DFT results

Sc3AgC [No. 167] by r2SCAN => nearest-neighbour Sc–C distance 2.28 Å, nearest-neighbour Sc–Ag distance 2.83 Å
Rh3B [No. 44] by r2SCAN => L* 85, CIELAB red-green coordinate a* 0.00, color parameter b* 0.00, chroma C* 0.00
NiRu2Rh2 [C2/c] by r2SCAN => net magnetization 0.18 T, Fermi-level spin polarization -7 %
Hf2Ni3Cu4 [No. 12] by r2SCAN => NN Ni–Ni separation 2.36 Å, NN Cu–Cu separation 2.43 Å, nearest-neighbour Hf–Cu distance 2.77 Å
trirutile-type LiV2F6 by r²SCAN+U => nearest-neighbour V–F distance 1.99 Å, nearest-neighbour Li–F distance 2.01 Å
La3CdAlS7 [No. 173] by r2SCAN => La 5d orbital occupancy per atom 1.7, La 4f orbital occupancy per atom 0.2, VBM-referenced center of mass of the occupied La 4f partial DOS -1.30 eV, Cd 4d orbital occupancy per atom 10, VBM-referenced center of mass of the occupied Cd 4d partial DOS -7.89 eV, Al 3p orbital occupancy per atom 1.6
BaPd6O12 [No. 12] by r2SCAN => Fermi-level DOS projected onto Ba 5d orbitals (per eV per Ba atom) 0.069, Fermi-level DOS projected onto Pd 4d orbitals (per eV per Pd atom) 0.52, Fermi-level DOS projected onto O 2p orbitals (per eV per O atom) 0.23
La2Cu15Al2 [No. 166] by r2SCAN => interband ε_2 at 3 eV 9.7, interband ε_2 at 5 eV 7.0